Simulation summary

Formula	Case	Method	Remark	Result
a free-standing (-111) film of 5 cation layers cut from monoclinic (P21/c) ZrO2	with 2 × (O replaced by 2 F) on each face per 44 Å² cell	r2SCAN+rVV10	not checked against measurements	effective coordination number in cation layer 1 (counted from the face with the higher vacuum level) 6.1; effective coordination number in cation layer 2 (counted from the face with the higher vacuum level) 6.6; effective coordination number in cation layer 3 (counted from the face with the higher vacuum level) 6.7; effective coordination number in cation layer 4 (counted from the face with the higher vacuum level) 6.7; effective coordination number in cation layer 5 (counted from the face with the higher vacuum level) 6.6
freestanding (101)-oriented HfO2 thin film 4 cation layers thick, cut from the ferroelectric orthorhombic Pca2_1 phase	Ps along c, 1×2 surface mesh, O²⁻ added to and removed from the positive and negative faces respectively, 1 each per 73 Å² cell	r2SCAN+rVV10	not checked against measurements; it may have no barrier to the lower form; only metastable	effective coordination number in cation layer 1 (counted from the polarization's positive face) 4.8; effective coordination number in cation layer 2 (counted from the polarization's positive face) 6.4; effective coordination number in cation layer 3 (counted from the polarization's positive face) 6.4; effective coordination number in cation layer 4 (counted from the polarization's positive face) 4.9
freestanding (101)-oriented Hf0.5Zr0.5O2 thin film 4 cation layers thick, cut from the ferroelectric orthorhombic Pca2_1 phase	spontaneous polarization along c, Hf and Zr on alternating atomic planes, 1 × 2 lateral cell, positive face gains and negative face loses 1 O²⁻ per 74 Å²	r2SCAN+rVV10	not checked against measurements; it may have no barrier to the lower form; only metastable	effective coordination number in cation layer 1 (counted from the polarization's positive face) 5.3; effective coordination number in cation layer 2 (counted from the polarization's positive face) 6.6; effective coordination number in cation layer 3 (counted from the polarization's positive face) 6.4; effective coordination number in cation layer 4 (counted from the polarization's positive face) 4.9